When CdSn2I4Br2 [C2/m] is calculated with r²SCAN+rVV10, the formation energy is -0.92 eV/atom.
We ran PET-OMat-S (machine-learned potential) on Pd4SiGe [Imma] and found that its V/N is 15.4 Å³/atom.
We ran rev-vdW-DF2 on rhombohedral CsNa<sub>2</sub>Bi [R-3m] (remark: doubtful: it includes the strain energy of another functional's geometry) and found that its formation energy is -0.39 eV/atom.
We ran mBEEF on monoclinic Hf<sub>2</sub>SnS<sub>6</sub> [C2/m] (remark: doubtful: it includes the strain energy of another functional's geometry) and found that its formation energy is -1.25 eV/atom.